First-principles data

When Na6CrFeSi2C2O14 (space group Pm) is calculated with HSE06 (remark: not the ground state; doubtful: it includes the strain energy of another functional's geometry), the Na3CrSiCO7–Na3FeSiCO7 mixing energy (P21/m endmembers as reference) is 0.635 meV per atom.